[DFT (r2SCAN)] low-density amorphous InGaZnO4 (5.24 g/cm³), O atom (bonded to 1 In, 1 Ga and 1 Zn; 2.31 Å from the defect) at an O vacancy (charge +2; the missing O was bonded to 2 Ga and 2 Zn; nearest metals Zn at 1.8 Å, Zn at 2.5 Å, Ga at 2.5 Å, Ga at 2.6 Å and Zn at 3.5 Å) (remark: such values missed their lab check; a learned potential made the glass; includes a lasting rearrangement of the glass): nuclear quadrupole coupling constant C_Q of ¹⁷O = 6.09 MHz, quadrupolar asymmetry parameter ηQ = 0.17